Au5Ag4Zn (space group P4/mmm) | r²SCAN | D(E) averaged from about 0.2 eV below to about 0.2 eV above EF: 0.242 states/eV per atom
Ti7Mn2 (space group C2/m), (001) surface, 17.9 Å film | PBEsol | γ_surf: 1.93 J/m²